First-principles data

| compound | system | method | result |
|---|---|---|---|
| gaseous BMe3(thf) | name: trimethyl(tetrahydrofuran)boron | ωB97X-D3(BJ) | B–C distance (center to ligand) 1.608 Å; distance between B and O 1.790 Å; narrowest C–B–C angle 114 °; maximum C-B-C angle 116 °; smallest C–B–O valence angle 102 °; largest ∠C–B–O 104 ° |
| transition state of the gas-phase ligand exchange Ru(CH2CHCH2)2(cod) + BH3 → RuH(CH2CHCH2)(cod) + BH2CH2CHCH2 | singlet path, step 1 of 2; cod: 1,5-cyclooctadiene | ωB97X-D3(BJ) | B–C distance (bond formed in the reaction) 1.89 Å; Mayer bond order of the new B–C bond made by the reaction 0.60 |